Calculated properties

According to HSE06 on r²SCAN geometries, a Zn atom (bonded to 4 O; 3.43 Å from the defect) at an O vacancy (charge +2; the missing O was bonded to 2 In and 1 Ga; nearest metals In at 2.5 Å, In at 2.6 Å, Ga at 2.6 Å, Ga at 3.2 Å and Zn at 3.2 Å) in amorphous InGaZnO₄ generated with a cooling rate of 3 K/ps (remark: such values missed their lab check; a learned potential made the glass; the sign means little, as η is near 1) has a ⁶⁷Zn NMR quadrupolar coupling parameter C_Q of 21.4 MHz.